DFT results

At the harmonic transition-state theory on rev-vdW-DF2 level, the reaction MoI4* → MoI3* + I* on Mo(110) precovered with 10.7 H per nm² (1.12 nm² cell) (remark: this method missed its lab check on clean surfaces' barriers; it may split as it lands; the barrier may be too high, as the path starts above the reactants' lowest state; may be too fast, as any rise to the separated fragments isn't counted) shows a log10 of the forward rate constant in s⁻¹ at 200 °C of 3.8, a log10 of the forward rate constant in s⁻¹ at 300 °C of 5.3 and a log10 of the forward rate constant in s⁻¹ at 400 °C of 6.3.
According to harmonic transition-state theory on rev-vdW-DF2, the reaction CH3OH* → CH3O* + H* on Ir(111) precovered with 2.9 PF3 per nm² (1.03 nm² cell) (remark: this method missed its lab check on clean surfaces' barriers) has a log10 of the forward rate constant in s⁻¹ at 200 °C of 5.6, a log10 of the forward rate constant in s⁻¹ at 300 °C of 6.7, a log10 of the forward rate constant in s⁻¹ at 400 °C of 7.6 and a log10 of the reverse rate constant in s⁻¹ at 300 °C, per site at unit coverages of 8.0.
At the harmonic transition-state theory on optB88-vdW//rev-vdW-DF2 level, the surface reaction RuCl2(CO)3_ads → RuCl(CO)3_ads + Cl_ads on Ru(0001) with 13.8 × 10¹⁴ cm⁻² of preadsorbed Al (slab cell with a surface area of 1.02 nm²) (remark: the same calculation in rev-vdW-DF2 missed its lab check on clean surfaces' barriers; an adsorbed state may be short-lived; it may split as it lands; may be too fast, as any rise to the separated fragments isn't counted) shows a log10 of the forward rate constant in s⁻¹ at 200 °C of 11.5, a log10 of the forward rate constant in s⁻¹ at 300 °C of 11.7 and a log10 of the forward rate constant in s⁻¹ at 400 °C of 11.9.
At the harmonic transition-state theory on rev-vdW-DF2 level, Cl–Si bond cleavage in adsorbed SiCl on Rh(100), leaving Cl* and Si* (remark: this method missed its lab check on barriers) shows a log10 of the forward rate constant in s⁻¹ at 200 °C of 4.5, a log10 of the forward rate constant in s⁻¹ at 300 °C of 5.9, a log10 of the forward rate constant in s⁻¹ at 400 °C of 6.9 and a log10 of the reverse rate constant in s⁻¹ at 300 °C, per site at unit coverages of 4.0.